| formula | space group | functional | calculated band gap narrowing due to unoccupied surface states [eV] | calculated extent of occupied surface states into the band gap [eV] | calculated energy range of the band gap covered by surface states [eV] |
|---|---|---|---|---|---|
| tetragonal AgAl3As2Te2 | P-4m2, no. 115 | a search for surface states (r2SCAN+rVV10) | 0.00 | 0.00 | 0.00 |
| orthorhombic MgO5Sn2 | Cmcm, no. 63 | a search for surface states (r2SCAN) | 0.00 | 0.06 | 0.06 |